Calculated properties

| crystal | system | theory | remark | initial-state In 1s binding-energy shift (relative to its element's mean in the defect-free film) [eV] | initial-state In 1s binding-energy shift (relative to the same atom without the defect) [eV] |
|---|---|---|---|---|---|
| amorphous In-Ga oxide (In:Ga = 3:1) | In atom (bonded to 5 O; 2.44 Å from the defect) at an O vacancy (charge +2; the missing O was bonded to 3 In; nearest metals In at 2.2 Å, In at 2.3 Å, In at 2.4 Å, Ga at 3.6 Å and Ga at 3.8 Å) | DFT-r2SCAN | not checked against measurements; a learned potential made the glass; includes a lasting rearrangement of the glass; without the cell's charged background, about 0.2 eV higher per unit of positive charge; with the core hole its sign may differ | 0.35 | 0.49 |